Simulation summary

crystal & space group & functional & remark & formation energy [eV atom⁻¹] \\
\hline
SrLaAgIn & F$\bar{4}$3m, no. 216 & r2SCAN & - & -0.42 \\
AgZrZnSn & Pmmm, no. 47 & HSE06 & doubtful: it includes the strain energy of another functional's geometry & -0.32 \\
Sc$_{4}$HgAs$_{4}$S & R3m, no. 160 & r2SCAN & - & -0.98 \\
Ba$_{2}$MgS$_{2}$Br$_{2}$ & I4/mmm, no. 139 & MS1 & - & -2.14 \\
La$_{3}$Ag$_{2}$Al & P$\bar{3}$m1, no. 164 & LAK & doubtful: it includes the strain energy of another functional's geometry & -0.28 \\
K2TeI6 & Fm-3m & HSE06 & - & -0.87 \\
RbInS$_{2}$ & R$\bar{3}$m, no. 166 & r2SCAN & - & -1.10 \\
Ag$_{2}$ZnSiSe$_{4}$ & Pc, no. 7 & PET-OMAD-S (machine-learned potential) & - & -0.35 \\
TaMo5 & P4/mmm & HSE06 & doubtful: it includes the strain energy of another functional's geometry & -0.10 \\
SnPb$_{3}$Te$_{4}$ & Pm$\bar{3}$m, no. 221 & WC & - & -0.38 \\
W$_{2}$CGe & R3m, no. 160 & MS-B86bl & doubtful: it includes the strain energy of another functional's geometry & 0.23 \\
MgAg$_{2}$SiTe$_{4}$ & I$\bar{4}$2m, no. 121 & MACE-MPA-0 (machine-learned potential) & - & -0.30 \\
Ta$_{2}$WCu & Fm$\bar{3}$m, no. 225 & mBEEF & - & 0.11 \\
Mg$_{3}$ZnSi$_{2}$ & Pn$\bar{3}$m, no. 224 & PBEsol & - & -0.07 \\
SnPbSi$_{2}$O$_{8}$ & P2/m, no. 10 & N12 & - & -1.82 \\
RuRh$_{2}$Pt & I$\bar{4}$m2, no. 119 & LDA & doubtful: it includes the strain energy of another functional's geometry & 0.02 \\